the gas-phase dissociative electron attachment e⁻ + LaH(iPr)2 → LaH(iPr)⁻ (rearranged) + iPr | ωB97M-V//ωB97X-D3(BJ) (remark: not checked against measurements) | 0 K thermochemical limit for the reaction 2.02 eV
gas-phase ion-pair formation e⁻ + YH(NMe2)2 → Y(NMe2)2⁺ + H⁻ + e⁻ | ωB97M-V//ωB97X-D3(BJ) (remark: not checked against measurements) | 0 K thermochemical limit for the reaction 7.52 eV
gas-phase dissociative electron attachment e⁻ + Si(nPr)(OMe)3 → Si(nPr)(OMe)2⁻ + OCH3 | CCSD(T)//ωB97X-D3(BJ) (remark: not checked against measurements) | 0 K thermochemical limit for the reaction 4.09 eV
the gas-phase dissociative ionization e⁻ + VEt3(OH) → VEt3 + OH⁺ + 2 e⁻ | ωB97M-V//ωB97X-D3(BJ) (remark: not checked against measurements) | 0 K thermochemical limit for the reaction 17.23 eV
gas-phase dissociative ionization e⁻ + Se(OH)(OtBu) → Se(OtBu) + OH⁺ + 2 e⁻ | PBE0-D3(BJ)//ωB97X-D3(BJ) (remark: not checked against measurements) | 0 K thermochemical limit for the reaction 15.73 eV
gas-phase dissociative electron attachment e⁻ + BMe2(NC4H8) → BMe(NC4H8) + CH3⁻, ligand: pyrrolidino | ωB97M-V//ωB97X-D3(BJ) (remark: not checked against measurements) | 0 K thermochemical limit for the reaction 4.43 eV
the gas-phase dissociative electron attachment e⁻ + Sc(OH)(OEt)2 → Sc(OEt)2 + OH⁻ | PBE0-D3(BJ)//ωB97X-D3(BJ) (remark: not checked against measurements) | 0 K thermochemical limit for the reaction 3.63 eV
gas-phase dissociative ionization e⁻ + W(CO)4(NCMe) → W(CO)4 + MeCN⁺ + 2 e⁻, NCMe: acetonitrile | B2GP-PLYP-D3(BJ)//ωB97X-D3(BJ) (remark: not checked against measurements) | 0 K thermochemical limit for the reaction 13.73 eV
the gas-phase dissociative electron attachment e⁻ + TeMe(OtBu) → TeMe⁻ + OtBu | r²SCAN-D4//ωB97X-D3(BJ) (remark: not checked against measurements) | 0 K thermochemical limit for the reaction 0.42 eV
gas-phase dissociative ionization e⁻ + Zr(SiH3)(NMe2)3 → Zr(NMe2)3⁺ + SiH3 + 2 e⁻ | PBE0-D3(BJ)//ωB97X-D3(BJ) (remark: not checked against measurements) | 0 K thermochemical limit for the reaction 7.97 eV
gas-phase ion-pair formation e⁻ + SbCl2(NHtBu) → SbCl(NHtBu)⁺ + Cl⁻ + e⁻ | B2GP-PLYP-D3(BJ)//ωB97X-D3(BJ) (remark: not checked against measurements) | 0 K thermochemical limit for the reaction 6.63 eV
the gas-phase dissociative electron attachment e⁻ + SeCl(OSiMe3) → SeCl + OSiMe3⁻ | B2GP-PLYP-D3(BJ)//ωB97X-D3(BJ) (remark: not checked against measurements) | 0 K thermochemical limit for the reaction -0.06 eV
the gas-phase dissociative electron attachment e⁻ + Ni(NMe2)2 → Ni(NMe2) + NMe2⁻ | CCSD(T)//ωB97X-D3(BJ) (remark: not checked against measurements; a ground state's spin is unsure; spin-contaminated) | 0 K thermochemical limit for the reaction 2.54 eV
gas-phase dissociative electron attachment e⁻ + Ta(NtBu)Cl → TaCl + NtBu⁻ | CCSD(T)//ωB97X-D3(BJ) (remark: not checked against measurements; includes a large, rough spin-orbit shift; a ground state's spin is unsure) | 0 K thermochemical limit for the reaction 5.73 eV
the gas-phase dissociative electron attachment e⁻ + Cu(nacnac)(PF3) → Cu(nacnac) + PF3⁻, nacnac: N,N'-dimethyl-2,4-pentanediiminato | B2GP-PLYP-D3(BJ)//ωB97X-D3(BJ) (remark: not checked against measurements) | 0 K thermochemical limit for the reaction 1.78 eV
gas-phase dissociative electron attachment e⁻ + Hf(iPr)(NMe2)3 → Hf(NMe2)3 + iPr⁻ | PBE0-D3(BJ)//ωB97X-D3(BJ) (remark: not checked against measurements) | 0 K thermochemical limit for the reaction 3.31 eV
gas-phase dissociative electron attachment e⁻ + CoCp(CO)(NCMe) → Co(CO)(NCMe) + Cp⁻, NCMe: acetonitrile | PBE0-D3(BJ)//ωB97X-D3(BJ) (remark: not checked against measurements; a ground state's spin is unsure) | 0 K thermochemical limit for the reaction 0.94 eV
gas-phase dissociative electron attachment e⁻ + V(O)Et3 → V(O)Et2⁻ (rearranged) + C2H5 | PBE0-D3(BJ)//ωB97X-D3(BJ) (remark: not checked against measurements) | 0 K thermochemical limit for the reaction 0.79 eV
the gas-phase ion-pair formation e⁻ + YCl2(NMe2) → YCl(NMe2)⁺ + Cl⁻ + e⁻ | B2GP-PLYP-D3(BJ)//ωB97X-D3(BJ) (remark: not checked against measurements) | 0 K thermochemical limit for the reaction 7.64 eV
the gas-phase dissociative ionization e⁻ + Mo(NCMe)2 → Mo(NCMe)⁺ (rearranged) + MeCN + 2 e⁻, NCMe: acetonitrile | ωB97M-V//ωB97X-D3(BJ) (remark: not checked against measurements) | 0 K thermochemical limit for the reaction 7.11 eV
gas-phase dissociative electron attachment e⁻ + MnCp(C2Me2)(CO) → Mn(C2Me2)(CO) + Cp⁻, C2Me2: 2-butyne | r²SCAN-D4//ωB97X-D3(BJ) (remark: not checked against measurements; a ground state's spin is unsure) | 0 K thermochemical limit for the reaction 1.76 eV
gas-phase dissociative electron attachment e⁻ + ScCl2(NHtBu) → ScCl2 + NHtBu⁻ | B2GP-PLYP-D3(BJ)//ωB97X-D3(BJ) (remark: not checked against measurements) | 0 K thermochemical limit for the reaction 3.68 eV
gas-phase dissociative ionization e⁻ + Hf(NMe2)2(OH) → Hf(NMe2)(OH) + NMe2⁺ (rearranged) + 2 e⁻ | B2GP-PLYP-D3(BJ)//ωB97X-D3(BJ) (remark: not checked against measurements) | 0 K thermochemical limit for the reaction 9.51 eV
gas-phase dissociative ionization e⁻ + YCl3(NMe3) → YCl3⁺ + NMe3 + 2 e⁻ | ωB97M-V//ωB97X-D3(BJ) (remark: not checked against measurements) | 0 K thermochemical limit for the reaction 12.35 eV